diamond-cubic Ge, N(Ge)–Si(Ge) center, at the measured lattice, charge +1, C3v symmetry, local vibrational mode: the 4th highest of 4, shared by the defect's N and Si by r2SCAN → harmonic wavenumber 309 cm-1, harmonic wavenumber (³⁰Si in place of ²⁸Si at the defect's Si) 304 cm-1, harmonic wavenumber (¹⁵N in place of ¹⁴N at the defect's N) 308 cm-1